Simulation summary

Calculations on Ir3Si2Al (P4/mmm) with HSE yield a lowest zone-center optical phonon frequency (negative if imaginary) of 15.66 1/cm.